First-principles data

KLiZnTe2 (potassium lithium zinc telluride) (C2/m) / SevenNet-0 (machine-learned potential) / B0: 20 GPa
TiPd7 (I4/mmm) / MEAM (force field) / volume: 14.8 Å³/atom
Li3HTeO4 (P21/m), neutral Li(Te), 36-atom cell / DD-r2SCANH / calculated gap between the highest occupied and lowest unoccupied levels: 4.009 eV / M_tot per cell: 3 Bohr magnetons / largest atomic spin magnetic moment: 1.002 Bohr magnetons
Hf3Si (hafnium silicide) (I4/mmm), neutral V(Hf) (site 2 of 2), 36-atom cell, Hf-rich / revTPSS (remark: doubtful: it includes the strain energy of another functional's geometry) / ΔEf: 1.47 eV
RuPt2NiAl4 intermetallic (I4/mmm) / DFT-HSE06 / N(E) within ~0.4 eV of EF: 0.251 states/eV per atom
CuH3NCl (I213), Br substituting for Cl, 1 in 8 / DFT-HSE06 / ΔE_sub: 0.31 eV
Ga3In5Te4Se4 (P3m1), As(Se) (site 2 of 4), 1 in 12 / r2SCAN+D3(BJ) / a: 4.080 Å / c: 33.91 Å / doped-site bond distance d_avg, averaged over the 3 nearest neighbours: 2.491 Å / relative variation of the volume per atom: -0.420 %
Sc2Ni intermetallic (Fd-3m) / r2SCAN+rVV10 / enthalpy of formation: -0.34 eV per atom
Y2PtAl6Ge4 (yttrium platinum aluminum germanide) (R-3m), neutral Pt(Ge) (7-fold site), 52-atom cell, from the pure elements / DFT-PBEsol / ΔEf: -1.01 eV
Mg6Bi2N (Fm-3m), (111) surface, 10.4 Å film / DFT-HSE06 / calculated energy gap: 0.27 eV
ZrHf5C3N3 (Amm2), S(N) (next to 5 Hf and 1 Zr), 16.7% S / DFT (LDA) / N(E) within ~0.4 eV of EF: 0.232 states/eV per atom
SbBO3 (P-1), sheet, 4 layers / rVV10 / cleavage energy Ecl: 0.51 J m⁻²
Ta2Ru5As (tantalum ruthenium arsenide) (Pbam), (100) face, 8.1 Å film / r2SCAN+D3(BJ)-ATM / E_vac − EF: 4.25 eV
Mg3MoO6 (R3), Au substituting for Mg (site 2 of 3), 8.33% Au / DFT-HSE06 (remark: doubtful: the run may have ended in a false, metastable or unconverged electronic or spin state) / calculated max. energy gap near EF: 1.135 eV / calculated gap between the highest occupied and lowest unoccupied levels: 0.000 eV
Lu6PS4 (Cmcm) / SOGGA (remark: doubtful: it includes the strain energy of another functional's geometry) / enthalpy of formation: -1.68 eV per atom
CsRbSe6 (P1) / DFT-PBEsol (remark: doubtful: it relaxed to a cell whose proportions differ from the given one's by over 8%) / volume: 32.4 Å³/atom